DFT results

Formula & Symmetry & System & Method & Result \\
\hline
TaRuNiCu & No. 47 & - & DFT-r2SCAN & lattice constant a 3.499 Å; lattice constant b 3.791 Å; lattice constant c 3.974 Å \\
ordered FeS₀.₅Te₀.₅ & No. 99 & - & r2SCAN+D3(BJ) & lattice constant a 3.680 Å; lattice constant c 5.493 Å; density 6.057 g/cm³; mean distance to the nearest neighbour 2.211 Å; mean distance from Te to its 4 nearest neighbours 2.460 Å \\
ZnSnSb2 & I-42d & Y substituting for Sn, 25% Y & DFT-r2SCAN & lattice constant a 6.319 Å; lattice constant c 12.96 Å; mean distance from the doped site to its 4 nearest neighbours 2.974 Å; change in volume per atom 2.535 % \\
BiAlO₃ & - & (100) surface slab, ~8 Å thick, indexed on the ordered crystal's axes & DFT-PBEsol & lattice constant a 5.324 Å; lattice constant b 7.545 Å; mean distance to the nearest neighbour 1.954 Å; height between the outermost atoms 7.443 Å \\
ScAl₃C₃ & No. 194 & Hf on the Sc site (Hf_Sc), 1 of 6 replaced & DFT-r2SCAN & lattice constant a 3.344 Å; lattice constant c 16.70 Å; mean distance from the doped site to its 6 nearest neighbours 2.391 Å; change in volume per atom -0.239 % \\
BaMgAsH & No. 156 & Se on the As site (Se_As), 1 of 9 replaced & DFT-r2SCAN & lattice constant a 4.487 Å; lattice constant c 5.231 Å; mean distance from the doped site to its 3 nearest neighbours 2.687 Å; change in volume per atom 1.326 % \\
SrRh₂Zn₂ & No. 139 & - & DFT-r2SCAN & lattice constant a 4.270 Å; lattice constant c 20.73 Å \\
YSc2Al3N6 & P-3m1 & Cd substituting for Sc, 1 in 8 & DFT-r2SCAN & lattice constant a 3.081 Å; lattice constant c 15.19 Å; mean distance from the doped site to its 6 nearest neighbours 2.313 Å; change in volume per atom 0.662 % \\